Computed values

B4AsP3 in Pmn2_1, no. 31, element: P by r2SCAN, initial state alone => mean initial-state estimate of the P 2p3/2 binding energy 128.63 eV, range of the initial-state estimates of P 2p3/2 over the sites 0.06 eV